{"formula": "(110) orthorhombic PtSnTe4 surface", "sg": "No. 74", "case": "11.4 Å thin film", "xc": "PBEsol", "surface energy [J/m²]": 0.33}
{"formula": "(110) tetragonal SiO2 surface", "sg": "No. 82", "case": "6.3 Å thin film", "xc": "rigid-ion Morse (force field)", "remark": "doubtful", "surface energy [J/m²]": 1.80, "lab value": "SiO2 (amorphous): mean surface energy 0.259 J/m² (296 K, heat of solution)"}
{"formula": "(001) monoclinic MnKS2 surface", "sg": "No. 15", "case": "7.3 Å thin film", "xc": "RPBE+U", "remark": "doubtful: it includes the strain energy of another functional's geometry", "surface energy [J/m²]": 0.14}
{"formula": "Ni2Cu3", "sg": "R-3m", "case": "(10-11) surface, 4.3 Å film", "xc": "PET-OMat-S (machine-learned potential)", "surface energy [J/m²]": 2.01}